Calculated properties

Nb$_{2}$Ti$_{2}$GeSi (P4mm, #99) by HSE06 hybrid DFT → elastic stiffness constant C$_{33}$ 355.4 GPa, elastic stiffness constant C$_{44}$ 70.50 GPa, Poisson's ratio (Voigt–Reuss–Hill average) 0.313, longitudinal sound velocity v$_{l}$ (polycrystalline) 6.432 km s⁻¹, polycrystalline transverse sound velocity 3.354 km s⁻¹, θ$_{D}$ from elastic constants 444.7 K